First-principles data

[r2SCAN meta-GGA] CoHf₃Sb₂Zr₃ (P6̄2m, #189): lattice parameter a = 7.738 Å, cell parameter along the c axis = 3.617 Å, density ρ = 9.842 g/cm3, average nearest-neighbor distance = 2.795 Å